Computed values

Calculations on the reaction O-H* + Hf(NMe2)4 → O-Hf(NMe2)3* + HNMe2 (Hf(NMe2)4 = tetrakis(dimethylamido)hafnium) at a full inhibitor layer of hexamethyldisilazane (bound by SiMe3(NHSiMe3) + H* → SiC3H9* + SiC3H11N; 2.5 per nm²), less one molecule per cell, on amorphous HfO2 surface with an OH density of 6.7 nm⁻² (1.19 nm² cell, gas at 10 Pa) with transition-state theory on rev-vdW-DF2//r²SCAN+rVV10 (remark: not checked against measurements; from a constrained structure, not a true saddle; one patch of a glass that a learned potential made; the top may be a constrained point on the way into the layer; with estimated vibrations) yield an Arrhenius activation energy at 250 °C, relative to the adsorbed state of 0.35 eV, a common logarithm of the forward reaction rate coefficient (per second, from the adsorbed state) at 250 °C of 8.7 and a log10 of the reactive uptake coefficient at 250 °C of -4.3. Calculations on carbon displaced off-center from the molybdenum lattice site in trimolybdenum silicide (Mo3Si) (space group #223) with r²SCAN + defect scattering theory (remark: not checked against measurements) yield a dρ_0/dc (c → 0) of 16.3 μΩ cm per at.%. Calculations on a surface Al atom (bonded to 6 Ni and 4 Al, and to Cl of the adsorbate; level with the adsorbate-free surface's top heavy atom; one of 2 alike) beside reacted SiH3Cl (split into SiH3 (on Ni) and Cl (on Al and Ni)) on clean NiAl(110) (coverage 1.08 per nm²) with r²SCAN ΔSCF on r²SCAN+rVV10 geometries (remark: its lab check passed, but had no case like this; other products may be lower) yield a binding energy offset of the aluminum 2p3/2 photoemission peak from the substrate's own peak of 0.32 eV, an initial-state contribution to the substrate-referenced aluminum 2p3/2 binding-energy shift of 0.54 eV and a final-state component of the Al 2p3/2 CLS (referenced to the substrate line) of -0.22 eV. Calculations on H at the Cu(111)/TaN(0001) coincidence interface with Ta-terminated WC-type TaN (most stable site, one solute atom per 0.66 nm², matched at 4:3 surface cells, rotated by 30°, TaN strained by -0.6% and -0.6%) with r²SCAN (remark: an idealized interface, with no sites tried inside the TaN) yield a distance from the H solute to the nearest Ta atom of 1.94 Å, a distance from the H solute to the nearest Cu atom of 2.12 Å, a Bader charge of solute H of -0.63 e and a V_Vor(H solute) of 8.7 Å³. With r²SCAN on r²SCAN+rVV10 geometries, we obtain for the reaction Si-Si + H2 → Si-H + H-Si of one molecule with one Si-Si bond in hydrogenated amorphous Si network (H12Si108) in which 10% of the atoms are H (at one 2.36 Å bond picked as typical, with the attacked Si bonded to 4 Si, and the leaving Si to 4 Si at angles of 88°, 102° and 111° to the bond) (remark: barely checked against measurements; a learned potential made the glass; other bonds change too; probably about 0.2 eV too low, to judge by coupled cluster on molecules) a transition-state energy above the molecule's lowest state beside the bond of 1.55 eV. With PBEsol on rescaled r²SCAN geometries, we obtain for an added hydrogen atom in amorphous Ta4N5 (in one cell, at the highest saddle of the easiest endless path, with nearby atoms N 1.35, Ta 1.91, Ta 2.03 Å away, without zero-point energy) (remark: not checked against measurements; for H in metallic glasses such barriers are mostly above the measured ones; a learned potential made the glass) a permeation activation energy (per atom, referenced to gas-phase H2) of 1.07 eV and an Ea,diff of 1.67 eV. With ωB97X-D3(BJ), we obtain for gaseous ZrH2F2 (name: difluorodihydridozirconium) a Hirshfeld atomic charge of Zr of 0.86 e, a Hirshfeld charge on each H atom of -0.18 e and a Hirshfeld charge on each F atom of -0.26 e. Calculations on an In atom (bonded to 5 O; 3.24 Å from the defect) at an O vacancy holding one H (charge +1; as H on metal; the missing O was bonded to 2 Ga and 1 Zn; nearest metals Ga at 1.8 Å, Zn at 2.0 Å, Ga at 2.8 Å, In at 2.9 Å and In at 3.4 Å) in amorphous InGaZnO4 with HSE06 on r²SCAN geometries (remark: such values missed their lab check, which had only other elements; a learned potential made the glass; includes a lasting rearrangement of the glass; the sign means little, as η is near 1) yield a ¹¹⁵In C_Q of 243 MHz. Calculations on the reaction O-H* + AlCl3 → O-AlCl2* + HCl (first ligand exchange) on hydroxylated (0001) surface of hexagonal La2O3 with 10.0 OH groups per nm² (1.20 nm² cell) with transition-state theory on ωB97M-V//r²SCAN+rVV10 (remark: r2SCAN+rVV10 missed its lab check on barriers; the products lie above the transition state; the saddle may be that of another motion) yield a base-10 logarithm of the rate constant (s⁻¹) at 100 °C, with an intermediate as the initial state of -3.2, a base-10 logarithm of the rate constant (s⁻¹) at 200 °C, with an intermediate as the initial state of 0.4, a base-10 logarithm of the rate constant (s⁻¹) at 300 °C, with an intermediate as the initial state of 2.7 and a base-10 logarithm of the rate constant (s⁻¹) at 400 °C, with an intermediate as the initial state of 4.4. With GGA-PBEsol, we obtain for the band of the O-H stretch of weakly hydrogen-bonded OH bonded to Si (one mode per cell) at the reacting site before the step O-H* + Hf(MeCp)2Me(OMe) → O-Hf(MeCp)2(OMe)* + CH4 on (101) surface of α-cristobalite SiO2 with 4.9 Q³ silanols/nm² (1.6 nm² cell) (remark: not checked against measurements; rough, from few k-points) an IR intensity per cell summed over both in-plane directions of 540 km/mol. Calculations on the reaction [C5H14NSi]* + Hf(OiPr)4 → OiPr* + [C5H14NSi]Hf(OiPr)3* (Hf(OiPr)4 = tetraisopropoxohafnium) at a full inhibitor layer of (dimethylamino)trimethylsilane (bound by SiMe3(NMe2) → SiC5H14N* + ½ H2; 2.0 per nm²) on clean (110) facet of W (1.48 nm² cell) with r²SCAN+rVV10 yield a Bader net atomic charge of the reacting W at the saddle point of 0.27 e, a Bader net atomic charge of the reacting N at the saddle point of -1.48 e, a Bader net atomic charge of the reacting Hf at the saddle point of 2.59 e and a Bader net atomic charge of the reacting O at the saddle point of -1.23 e. With r²SCAN-D4//ωB97X-D3(BJ), we obtain for the gas-phase electron-impact dissociative ionization e + HfCl2Br → HfClBr⁺ + Cl + 2e (remark: not checked against measurements) a thermochemical threshold at 0 K of 12.70 eV. Calculations on Sm-doped polar orthorhombic HfO2 (Pca2₁) with Sm on 12.5% of cation sites and charge-compensating vacancies on 3.12% of O sites (stress-free, one quasi-random Hf28Sm4O62 cell, single domain, axis 1 the long one and 3 along the polarization as counted from fluorite) with GGA-PBEsol (remark: not checked against measurements) yield a stiffness matrix element C11 of 316 GPa, a stiffness matrix element C22 of 360 GPa, a stiffness matrix element C33 of 363 GPa, a stiffness matrix element C23 of 129 GPa, a stiffness matrix element C13 of 111 GPa and a stiffness matrix element C12 of 141 GPa. Calculations on an isolated neutral Rb–Ru atom pair (lowest electronic state found) with scalar-relativistic r²SCAN yield a highest occupied orbital eigenvalue εH at 1.3 Å of -4.79 eV, a highest occupied orbital eigenvalue εH at 1.4 Å of -4.59 eV, a highest occupied orbital eigenvalue εH at 1.5 Å of -4.56 eV, a highest occupied orbital eigenvalue εH at 1.6 Å of -4.30 eV, a highest occupied orbital eigenvalue εH at 1.8 Å of -3.61 eV and a highest occupied orbital eigenvalue εH at 2 Å of -3.14 eV. Calculations on an H atom (neighbours In at 1.89 Å (which has 5 O), In at 1.94 Å (4 O); nearest O at 2.62 and 2.94 Å) at an O vacancy holding two H (charge 0; as two H on metals; the missing O was bonded to 2 In and 2 Zn; nearest metals In at 2.2 Å, In at 2.2 Å, Zn at 2.6 Å, Zn at 3.1 Å and In at 3.7 Å) in amorphous oxide with a metal composition of In:Ga:Zn = 2:1:2 with LAK on r²SCAN geometries (remark: such values missed their lab check, which had only other elements; a learned potential made the glass) yield a ²H NMR quadrupolar coupling parameter C_Q of 0.066 MHz and a quadrupolar asymmetry of 0.09. Calculations on Cl on O's site next to a vacancy of Al in alpha-Al2O3 (space group R-3c) (charge +1, spin 1/2, about C1 symmetry, nucleus: Al with 6 O at 1.80 to 1.98 Å, 1.92 Å from the atom with the most spin) with HSE (remark: the ground state is unsure; the sign means little, as η is near 1) yield a ²⁷Al quadrupolar coupling constant of 5.60 MHz and a η_EFG of 0.92.